Calculated properties

With G0W0@ωB97X-D3(BJ)//ωB97X-D3(BJ), we obtain for gaseous (CH2SiH2)2 (name: 1,3-disilacyclobutane) (remark: not checked against measurements) an electron binding energy of occupied level 11, numbered downward from the highest with degenerate levels taken together of 21.3 eV and an electron binding energy of occupied level 12, numbered downward from the highest with degenerate levels taken together of 23.0 eV.